(101)-oriented Rh3Ni4 surface (space group I4/mmm), 7.8 Å thick film; DFT-LDA (remark: doubtful: it includes the strain energy of another functional's geometry); surface energy: 3.1 J/m²
(100)-oriented MoCo2Pt surface (space group I-4m2), 7.3 Å thick film; EAM (force field); surface energy: 2.3 J/m²
(110)-oriented Ti4TaFe5 surface (space group P4/mmm), 4.2 Å thick film; r2SCAN meta-GGA (remark: doubtful); surface energy: 2.3 J/m²
(010)-oriented ScAlGe surface (space group Cmcm), 4.9 Å thick film; PET-MAD-S 1.6 (machine-learned potential); surface energy: 1.4 J/m²
V5Ru2 (space group C2/m), (100) surface, 9.3 Å film; DFT-LDA (remark: doubtful: it includes the strain energy of another functional's geometry); surface energy: 3.6 J/m²
Fe2CoB2 (space group P4/mbm), (101) surface, 7.6 Å film; HSE06 hybrid DFT (remark: doubtful: it includes the strain energy of another functional's geometry); surface energy: 3.0 J/m²
VW8Mo4 (space group R-3m), (10-11) surface, 11.4 Å film; r2SCAN meta-GGA; surface energy: 3.7 J/m²
(110)-oriented Hf5TiRh4 surface (space group P4/mmm), 9.2 Å thick film; PET-OMat-S (machine-learned potential); surface energy: 1.4 J/m²